Simulation summary

[DD-PBE0 on HSE06 geometries] GaN, Mg–Fe defect pair (MgGa–FeGa), charge 0, spin 2, about Cs symmetry, nucleus: Ga with 4 N at 1.94 to 1.99 Å, 3.18 Å from the atom with the most spin, mean of 2 alike (remark: the isotropic part lacks core polarization): isotropic ⁶⁹Ga hyperfine coupling a = 11.4 MHz, axial ⁶⁹Ga hyperfine coupling b (A∥ = a + 2b) = 0.76 MHz
[DD-PBE0 on HSE06 geometries] β-Ga2O3 (C2/m), Be on Ga's site next to Hf on Ga's site, charge +1, spin 1/2, on the Ga site with 4 O at a mean 1.84 Å and the Ga site with 6 O at a mean 2.00 Å, about C1 symmetry, nucleus: Ga with 6 O at 1.92 to 2.11 Å, 2.11 Å from the atom with the most spin (remark: the isotropic part lacks core polarization): isotropic ⁶⁹Ga hyperfine coupling a = -45.3 MHz, axial ⁶⁹Ga hyperfine coupling b (A∥ = a + 2b) = -0.81 MHz